Simulation summary

A sheet of Ca2MnI6 was studied in HSE12s, where its ionization potential (IP) equals 7.27 eV. Within SOGGA, an isolated sheet of Sb2Te5 is found to have an ionization potential (IP) of 5.00 eV. a Hg3CdMgS5(11-20) slab [No. 160] (film thickness 8.3 Å) was studied in HSEsol, where its ionization potential (IP) equals 6.40 eV. an Al2Ga3Sb5(1 0 0) slab [No. 5] (film thickness 4.8 Å) was studied in rev-vdW-DF2, where its ionization potential (IP) equals 4.62 eV. a VCuRb2S4(0 1 0) slab [No. 70] (film thickness 6.6 Å) was studied in HSE12s, where its ionization potential (IP) equals 4.93 eV. an InCdCsP2(1 0 0) slab [No. 12] (film thickness 13.7 Å) was studied in PBEsol, where its ionization potential (IP) equals 3.71 eV. Within HSE06, a Sc2Te3(1 0 0) slab [No. 70] (film thickness 8.1 Å) is found to have an ionization potential (IP) of 5.38 eV. An isolated sheet of Ga2InTeSe2 [No. 8] (1 monolayer) was studied in vdW-DF-cx (remark: doubtful), where its ionization potential (IP) equals 5.24 eV.